Simulation summary

With r2SCAN+U, with HSE06's ε∞, we obtain for rhombohedral MgVO₂ (magnesium vanadium oxide) (R3̄m, No. 166) a static dielectric constant of 9.2.
Calculations on orthorhombic Ta₃WB₄ (tantalum tungsten boride) (Amm2, No. 38) with r²SCAN yield a bulk modulus of 315 GPa.
Calculations on apatite-type Sr₅(PO₄)₃F with r²SCAN yield a density of 4.12 g/cm³, an energy above competing phases of -24 meV/atom and a cohesive energy of 5.84 eV/atom. When it is measured, the density is 4.19 g/cm³ (apatite, synthetic).
Calculations on tetragonal Th₅Sc₃ intermetallic (P4/mmm, No. 123) with Ziman's formula (on r2SCAN's electron-phonon coupling, with PBEsol's spin-orbit correction) yield a rise of the phonon-limited resistivity with temperature at 300 K in r2SCAN, with any correction for spin-orbit coupling of 0.346 % per K.
With Boltzmann equation in r2SCAN, we obtain for Mg2CdZn2S5 (Cmc21) (temperature: 300, grain: 20) a mean lattice thermal conductivity at 300 K by the Boltzmann equation in r2SCAN of 7.66 W/(m K), a lattice thermal conductivity in its worst direction at 300 K by the Boltzmann equation in r2SCAN of 6.23 W/(m K), a ratio of the best direction's lattice thermal conductivity to the worst's at 300 K by the Boltzmann equation in r2SCAN of 1.48, a mean width of the phonons, as a share of their frequency, at 300 K by the Boltzmann equation in r2SCAN of 1.13 %, a share of the lattice thermal conductivity that is tunnelling between modes at 300 K by the Boltzmann equation in r2SCAN of 2.29 % and a mean lattice thermal conductivity in r2SCAN at 300 K in grains of 20 nm of 1.81 W/(m K).
Calculations on orthorhombic MgIrO₄ (magnesium iridium oxide) (Cmmm, No. 65) with r²SCAN (remark: with spin-orbit coupling) yield an energy above competing phases of 43 meV/atom.
With r²SCAN, we obtain for orthorhombic RbY(SeO₃)₂ (Pnma, No. 62) a density of 4.04 g/cm³, an energy above competing phases of -35 meV/atom and a cohesive energy of 4.63 eV/atom.
With r²SCAN, we obtain for the triclinic GeSiTe₃ (001) surface (P1̄, No. 2) an ionization potential of 5.55 eV.
Calculations on hexagonal Sr₃Ir(CN)₃ (P6₃/m, No. 176) with Boltzmann equation in r2SCAN yield a share of the lattice thermal conductivity that is tunnelling between modes at 300 K by the Boltzmann equation in r2SCAN of 9.08 %, a ratio of the best direction's lattice thermal conductivity to the worst's at 300 K by the Boltzmann equation in r2SCAN of 1.99, a lattice thermal conductivity in its worst direction at 300 K by the Boltzmann equation in r2SCAN of 1.61 W/(m K), a mean width of the phonons, as a share of their frequency, at 300 K by the Boltzmann equation in r2SCAN of 3.78 % and a mean lattice thermal conductivity at 300 K by the Boltzmann equation in r2SCAN of 2.14 W/(m K).
With Boltzmann equation in r2SCAN+U, we obtain for iron orthosilicate olivine a share of the lattice thermal conductivity that is tunnelling between modes at 300 K by the Boltzmann equation in r2SCAN+U of 14.09 % and a mean width of the phonons, as a share of their frequency, at 300 K by the Boltzmann equation in r2SCAN+U of 3.17 %.
With PBEsol, we obtain for hexagonal Zr₂ZnN (zirconium zinc nitride) (P6₃/mmc, No. 194) a net magnetic moment of 0.00 μB per atom.
With Boltzmann equation in r2SCAN+U, with Ra's mass set to 87.6, we obtain for orthorhombic RaCu₂O₃ (radium copper oxide) (Cmmm, No. 65) (temperature: 300, mass of: Ra, mass: 87.6) (remark: without scattering by spins) a lattice thermal conductivity along b at 300 K by the Boltzmann equation in r2SCAN+U, with one element's mass changed of 6.88 W/(m K) and a lattice thermal conductivity along c at 300 K by the Boltzmann equation in r2SCAN+U, with one element's mass changed of 3.52 W/(m K).